Calculated properties

formula	case	functional	remark	average length of the stretching bonds [Å]
amorphous SiO₂ surface with 4.1 OH groups per nm²	band of the antisymmetric C-H stretch of CH2 bonded to C and Si (mixed with the C-H stretch of CH2 bonded to two C; one mode per cell) at the reacting site before the step O-H* + O-Si(nPr)Cl2* → (O)2Si(nPr)Cl* + HCl (earlier: Si(nPr)Cl3 binds at O-H and loses Cl as HCl), 1.5 nm² cell	PBEsol	one small patch, and a learned potential made the glass	1.108